Calculated properties

r²SCAN+rVV10 predicts that the etch step (*C)3CH + NF2(g) → (*C)3C• + NHF2(g) (NF2• taking H) on H-covered diamond(111) at 1 monolayer (H : top C = 1:1) (cell area 0.88 nm²) (remark: this method missed its lab check on barriers; a state is metallic, and so sensitive to the k-mesh; semilocal DFT tends to lower or remove radicals' barriers) has an activation energy from the adsorbed state of 0.88 eV and a maximum energy increase from any state to any later state along the reaction path, counting desorption of 1.29 eV.

DD-RSH-CAM predicts that Al-site Ce (Ce$_{\mathrm{Al}}$) in cubic ordered Ga$_{0.25}$Al$_{0.75}$P in P$\bar{4}$3m, cubic (ordered phase of the alloy) (remark: less sure for a partly filled d or f shell; a charge may not be stable; not checked against measurements) has a (+/0) charge transition level above the VBM of 0.11 eV and a (+/0) charge transition level below the CBM of 2.35 eV.

r²SCAN with semicore states gives a Ga atom (bonded to 4 O at 1.80 to 1.89 Å) (the lower in coupling of 2 such) in amorphous In-Ga-Zn-O (In:Ga:Zn = 1:2:1) (non-defective cell, melt-quench realization 5) (remark: such values missed their lab check; a learned potential made the glass) a ⁷¹Ga NMR quadrupolar coupling parameter C_Q of 19.2 MHz.

r2SCAN predicts that one additional F atom incorporated in an amorphous Ta$_{50}$N$_{32}$O$_{18}$ matrix (averaged over the simulated samples) (remark: not checked against measurements; a site's energy may be too low, if the glass itself settled; a cell of the glass isn't fully settled; the settled glass's own saddles weren't calculated, which makes the barrier unsure; a most stable site has a host atom moved to another place, and a lower one may have been missed; a learned potential made the glass) has a zero-point energy correction to the activation energy for diffusion of -0.01 eV.

PBEsol predicts that polar Pca2₁ Hf$_{0.5}$Zr$_{0.5}$O$_2$ with cation-site fractions of 6.25% Zn and 6.25% W (zero stress, single Hf$_{14}$Zr$_{14}$Zn$_2$W$_2$O$_{64}$ SQS, single domain, axis 1 ∥ long axis, axis 3 ∥ P (fluorite reference)) (remark: not checked against measurements) has a piezo coefficient d33 of -2.1 pm/V, a piezo coefficient d31 of -5.0 pm/V, a piezo coefficient d32 of -2.0 pm/V, a piezo coefficient d15 of -3.8 pm/V, a piezo coefficient d24 of 9.3 pm/V and a thin-film piezoelectric coefficient d33,f along c, substrate-clamped of -4.16 pm/V.

rev-vdW-DF2 gives the transition state for diffusion of F into the N-terminated ε-TaN(10-11) surface (1.2 F atoms/nm², between its most stable site up to 2.15 Å deep and that 2.15 to 4.3 Å deep) (remark: the saddle leads to a state with a displaced host atom) a F height above the topmost atoms of the clean surface of -4.23 angstrom, a nearest-neighbor F–Ta distance of 1.95 angstrom, a nearest-neighbor F–N distance of 2.25 angstrom and a Bader charge on F of -0.80 e.

TASK on r²SCAN geometries predicts that In-site-doped InP (F-43m) with 3.1×10²⁰ Hg atoms per cm³ (1.56% of that sublattice) (neutral dopants in a periodic supercell, lattice constants fixed at the undoped r2SCAN+rVV10 values, without SOC) (remark: not checked against measurements) has a rigid-band E$_V$ − E$_F$ of the undoped host at the same hole density of 0.116 eV and a Fermi-level density of states N(E$_F$) for the same number of holes in rigid host bands of 4e+21 per eV per cm³.

r²SCAN on r²SCAN+rVV10 geometries predicts that one triplet O2 molecule in amorphous CaMgSi$_2$O$_6$ network (most favorable site in one cell, center to nearest glass atom 2.03 Å before insertion, shortest contact after insertion 2.62 Å for O–O) (remark: not checked against measurements; a learned potential made the glass; bonds of the glass change; the search can miss sites where the gas takes an electron or reacts) has an E(host + dissolved gas) − E(host) − E(free gas) of 0.56 eV.

CCSD(T) with measured sublimation enthalpies and rev-vdW-DF2's formation energy of the solid predicts that the reaction Al(CH3)3(g) + RuO4(g) → RuAl(s) + 3 CO(g) + 9/2 H2(g) + 1/2 O2(g) has an enthalpy change of the reaction at 298 K of -2.06 eV.

HSE06 predicts that a defect pair of B-site Mg and an interstitial H atom (Mg$_{\mathrm{B}}$–H$_{\mathrm{i}}$) in cubic BN in F$\bar{4}$3m, cubic (lowest-energy configuration for each charge state) (remark: not checked against measurements) has a lowest principal value of the elastic dipole tensor for q = +1, E$_F$ = E$_{VBM}$ (positive = expansive) of 28.7 eV, an intermediate principal value of the elastic dipole tensor (positive = expansive) for charge state +1, Fermi level at the VBM of 29.2 eV and a maximum principal elastic dipole, charge +1, E$_F$ − E$_{VBM}$ = 0 (positive for expansion) of 34.3 eV.

r²SCAN+rVV10 predicts that a rearranged form of bare monoclinic ZrO2(001), after adsorbing 8.4 HCl per nm² (1.07 nm² cell) (remark: a rebuilt layer, which a real surface needn't reach; from a provisional projection) has a mean Zr–O back-bond ICOHP on the unmodified surface (bonds that stay intact, surface Zr later lifted and bonded to 4 added Cl) of -6.47 eV and an avg. intact Zr-O back-bond ICOHP (after modification, lifted surface Zr bonded to 4 added Cl) of -3.63 eV.

rev-vdW-DF2 on r²SCAN+rVV10 geometries predicts that the reaction Si-O + CH3OH → Si-OCH3 + H-O of one molecule with one Si-O bond in organosilica glass (SiCOH) with equimolar CH3 and Si (model composition Si$_{22}$C$_{22}$O$_{33}$H$_{66}$) (attack at the Si of one SiO3C1 unit, 1.64 Å bond picked for low saddle-point energy, leaving O shared by 2 Si with a bridging angle of 127°) (remark: the same calculation in r2SCAN+rVV10 missed its lab check on reaction energies; the glass is a bond-switching model) has a reaction energy ΔE referenced to the isolated molecule and the bare glass, negative if favorable of -0.21 eV.

r2SCAN gives a Si dangling bond (backed by three Si, a model of the Pb1 centre) near the interface of interface model 2 of SiO$_2$ on Si(001) (1.1 Å into the Si from interface 2, total charge 0, reaction: Si• + H2 → Si-H + H) (remark: one path at one site in one model; the same calculation in HSE06 missed its lab check) a ΔE$_{rxn}$ (separated reactants → separated products) of 1.35 eV.

optB88-vdW//rev-vdW-DF2 gives CH$_2$ on the (0001) face of ruthenium precovered by N,N′-dimethylacetamidinate at 3.1 per nm² (1.59 nm² cell, Me-amd: N,N'-dimethylacetamidinate) (remark: the same calculation in rev-vdW-DF2 missed its lab check on clean surfaces; the clean surface's cell may differ in width) an adsorption energy difference from the bare surface (positive if weaker) of 0.20 eV.

r2SCAN predicts that an O atom (bonded to 3 In and 1 Ga; to 2 In and 1 Ga without the defect; 2.61 Å from the defect) at an O vacancy holding two H (charge 0; as two H on metals; the missing O was bonded to 3 In and 1 Ga; nearest metals Ga at 2.1 Å, In at 2.2 Å, In at 2.2 Å, In at 2.3 Å and In at 3.6 Å) in amorphous In-Ga-O with In:Ga = 3:1 (remark: not checked against measurements; a learned potential made the glass; with the core hole its sign may differ) has an initial-state oxygen 1s core-electron binding energy minus its mean value in the film without defects of -0.11 eV and an O 1s binding energy shift in the initial-state approximation, relative to the same atom without the defect of 0.20 eV.

PBEsol ΔSCF on r²SCAN+rVV10 geometries predicts that a Mo atom (bonded to 2 O and 2 Cl, and to 2 N of the surface) of intact adsorbed MoO2Cl2 on AlN(10-10), with one NH2 on each top Al and one H on each top N (coverage 1.08 per nm²) (remark: not checked against measurements; less sure, as electrons probably drifted into a level that the hole pulls down; less sure for a transition metal in a compound) has a chemical shift of the molybdenum 3d5/2 binding energy relative to Mo with 2 O and 2 Cl neighbours in MoO$_2$Cl$_2$ vapour of -3.55 eV.